Crystal, Symmetry, Theory, Remark, Result
Pt2NiGe, Fmmm, r²SCAN + SOC, "The undoped crystal's own electrons and holes change the coefficient by 10 μV/K or more up to 10²¹ per cm³ at 300 K, up to 10²¹ at 600 K and up to 10²¹ at 900 K, and the second set's often at heavier doping and lower temperature too. Those values, of which some even have their sign reversed, hang on the overlap, and on giving electrons and holes the same relaxation time. HSE06 gives these bands no gap", a-axis electrical conductivity per relaxation time σ/τ of the undoped material at room temperature 34 ×10¹⁸ per Ω m s; a-axis electrical conductivity per relaxation time σ/τ of the undoped material at 600 K 47 ×10¹⁸ per Ω m s; a-axis electrical conductivity per relaxation time σ/τ of the undoped material at 900 K 63 ×10¹⁸ per Ω m s; intrinsic b-axis conductivity normalised by the relaxation time τ at room temperature 44 ×10¹⁸ per Ω m s; intrinsic b-axis conductivity normalised by the relaxation time τ at 600 K 56 ×10¹⁸ per Ω m s; intrinsic b-axis conductivity normalised by the relaxation time τ at 900 K 70 ×10¹⁸ per Ω m s
scandium(III) sulfide (Sc2S3), #15, HSE06 + SOC, -, "undoped electrical conductivity over relaxation time along the best-conducting direction at 900 K 5e-05 ×10¹⁸ per Ω m s; undoped electrical conductivity normalised by relaxation time τ (second principal axis, 900 K) 3.5e-05 ×10¹⁸ per Ω m s; smallest principal value of intrinsic σ/τ at 900 K 3e-05 ×10¹⁸ per Ω m s"